First-principles data

GGA-PBEsol predicts that W substituting for Si at the (211) twin boundary in C11b WSi2 (one antisite atom per 0.85 nm²) (remark: not checked against measurements) has an E_seg,min (from a substitutional site in bulk WSi2, negative if bound) of -3.23 eV.